DFT results

Task: estimate the HSE06-D3(BJ)//r2SCAN+rVV10 result for dimethylbis(methylcyclopentadienyl)hafnium adsorbed on a full inhibitor layer of acetic acid (bound by AcOH + OH* → C2H3O2* + H2O; 3.4 per nm²) on a-SiO2 with an OH site density of 4.1 sites/nm² (1.45 nm² cell) (remark: not checked against measurements; one patch of a glass that a learned potential made; the slab has a lower form).
Answer: non-dissociative adsorption energy (negative if bound) -0.95 eV